Calculated properties

r2SCAN run on Ti6GeBi2 (#189) finished: electronic density of states N(EF) with SO coupling = 0.59 per eV per atom
r2SCAN run on AgAu5Ga (P4/mmm) finished: electronic density of states N(EF) with SO coupling = 0.32 per eV per atom
r2SCAN run on Mn3PaSe6 (#146) finished: electronic density of states N(EF) with SO coupling = 0.37 per eV per atom
r2SCAN run on Sc4PtAl3 (#123) finished: electronic density of states N(EF) with SO coupling = 0.36 per eV per atom, cohesive energy per atom with spin-orbit coupling (SOC) = 4.68 eV atom⁻¹
r2SCAN run on Hf5NiSn3 (#193) finished: electronic density of states N(EF) with SO coupling = 0.79 per eV per atom
r2SCAN run on PbAcAg2F8 (#2) finished: electronic density of states N(EF) with SO coupling = 0.70 per eV per atom
r2SCAN+rVV10 run on Ni2PdTe6 (#162) finished: electronic density of states N(EF) with SO coupling = 0.46 per eV per atom
r2SCAN run on PtZn2Ga (#12) finished: electronic density of states N(EF) with SO coupling = 0.23 per eV per atom
r2SCAN run on RhPtGe4 (#15) finished: electronic density of states N(EF) with SO coupling = 0.33 per eV per atom
r2SCAN run on BaTl4 (C2/m) finished: electronic density of states N(EF) with SO coupling = 0.33 per eV per atom
r2SCAN run on CrPa2O7 (#166) finished: electronic density of states N(EF) with SO coupling = 0.04 per eV per atom
r2SCAN run on Hf2NbAu (#123) finished: electronic density of states N(EF) with SO coupling = 0.88 per eV per atom
r2SCAN run on Mn2Rh5SnB2 (#127) finished: electronic density of states N(EF) with SO coupling = 0.19 per eV per atom
r2SCAN run on U2Co3Al9 (#63) finished: electronic density of states N(EF) with SO coupling = 0.37 per eV per atom
r2SCAN+rVV10 run on Ba2ScSnTe5 (#36) finished: electronic density of states N(EF) with SO coupling = 0.20 per eV per atom
r2SCAN run on CaPdAu2 (P4/mmm) finished: electronic density of states N(EF) with SO coupling = 0.21 per eV per atom
r2SCAN run on CoPt2Sn4 (#166) finished: electronic density of states N(EF) with SO coupling = 0.33 per eV per atom
r2SCAN run on AcPd4Al (#65) finished: electronic density of states N(EF) with SO coupling = 0.25 per eV per atom
r2SCAN run on ZrRhCuSn (#216) finished: electronic density of states N(EF) with SO coupling = 0.20 per eV per atom
r2SCAN run on TaNb6Al (#200) finished: electronic density of states N(EF) with SO coupling = 0.88 per eV per atom, cohesive energy per atom with spin-orbit coupling (SOC) = 6.29 eV atom⁻¹
r2SCAN run on ordered Hf3In0.8Al0.2 (#123) finished: electronic density of states N(EF) with SO coupling = 0.74 per eV per atom
r2SCAN run on VNi3Pt12 (P4/mmm) finished: electronic density of states N(EF) with SO coupling = 1.21 per eV per atom, cohesive energy per atom with spin-orbit coupling (SOC) = 5.20 eV atom⁻¹
r2SCAN run on Zr9Ir7In14 (#225) finished: electronic density of states N(EF) with SO coupling = 0.29 per eV per atom
r2SCAN run on Ta2CoAl3 (P63/mmc) finished: electronic density of states N(EF) with SO coupling = 0.45 per eV per atom, cohesive energy per atom with spin-orbit coupling (SOC) = 5.51 eV atom⁻¹